| Formula | Space group | Method | Remark | Formation energy from the elements [eV atom⁻¹] |
|---|---|---|---|---|
| HfVS$_2$Se$_2$ | Cm | optPBE-vdW | doubtful: it includes the strain energy of another functional's geometry | -1.15 |
| Rb$_2$H$_2$Te | C2/c | DFT-LDA | doubtful: it includes the strain energy of another functional's geometry | -0.67 |